We ran r2SCAN on Nb4SiSb2 (I4/mcm) and found that its rigidity modulus is 81.6 GPa, its tensile modulus is 203 GPa, its Poisson's ratio ν is 0.24, its mass per unit volume is 7.95 g/cc, its B is 129 GPa and its universal anisotropy index (5G_V/G_R + K_V/K_R − 6) is 0.15.
We ran r2SCAN on Bi2PaMoO8 (Cmmm, No. 65) and found that its volume per atom is 15 A^3/atom.
When LiGdCu2P2 (P-3m1) is calculated with r2SCAN, the ε_2^inter(3 eV) is 12 and the ε_2^inter(5 eV) is 9.4.
We ran r2SCAN+U on CuHgPdO4 (Imma, No. 74) and found that its absolute value of the spin moment μ_S at the Cu site (SOC included) is 0.67 μ_B.
When AmOI (P4/nmm, No. 129) is calculated with r2SCAN+rVV10, the transport spin polarization is 100 %.
When K2CoSe2 (Ibam, No. 72) is calculated with r2SCAN+rVV10, the conduction-band density-of-states effective mass is 19 m_e, the N_c at 300 K is 2e+21 per cm³, the energy separation to the next conduction band of the same spin is 0.01 eV, the hole effective mass m_h* is 3.2 m_e, the hole DOS effective mass is 7.4 m_e and the valence-band effective DOS at 300 K is 5.1e+20 per cm³.
We ran r2SCAN on Mg8IrGe2 (C2/m, No. 12) and found that its NN Mg–Ir separation is 2.66 angstrom and its NN Mg–Ge separation is 2.76 angstrom.
When TiZnAl6 (P4/mmm) is calculated with r2SCAN, the Drude plasma frequency is 4.66 eV, the RMS Fermi velocity is 5.64 ×10⁵ m/s, the figure of merit ρ_0λ is 14.0 ×10⁻¹⁶ Ω m², the plasma frequency along the direction where it is lowest is 4.45 eV, the maximum plasma frequency is 5.07 eV and the electrical resistivity times electron mean free path (ρ·λ) for transport along the best axis is 12.1 ×10⁻¹⁶ Ω m².
When Tl2HfI5Cl (I4mm, No. 107) is calculated with HSE06, the calculated E_g is 2.5 eV.
We ran r2SCAN on Ir-193 Moessbauer spectrometry of K2RaIrO4 (I-4m2, No. 119) and found that its Ir isomer shift relative to Ir metal is 1.85 mm/s.
When Ta3VMo2 (P4/mmm, No. 123) is calculated with r2SCAN, the absolute value of the spin moment μ_S at the V site (SOC included) is 1.56 μ_B.
When LiTlPbF4 (P21/m, No. 11) is calculated with HSE06, the calculated E_g is 5.3 eV.
We ran r2SCAN on Sr2ZnBiN (P4/mmm, No. 123) and found that its Zn 3d orbital occupancy per atom is 9.9, its normalized first moment of the occupied Zn 3d projected density of states about E_F is -7.92 eV, its Bi 6s orbital occupancy per atom is 1.8, its normalized first moment of the occupied Bi 6s projected density of states about E_F is -10.69 eV, its Bi 6p orbital occupancy per atom is 4.7 and its normalized first moment of the occupied Bi 6p projected density of states about E_F is -2.06 eV.
We ran r2SCAN on Zr4AsP3 (R-3m, No. 166) and found that its P 3p orbital occupancy per atom is 3.8 and its normalized first moment of the occupied P 3p projected density of states about E_F is -4.18 eV.
When YPt3P (I4mm) is calculated with r2SCAN, the B_0 is 184 GPa.
We ran r2SCAN on Ba3LaRhO6 (R-3c, No. 167) and found that its band gap pressure coefficient is 12.8 meV/GPa, its calculated volume deformation potential of the band gap a_V is -1.30 eV, its calculated direct-gap volume deformation potential a_V is -1.46 eV and its B is 102 GPa.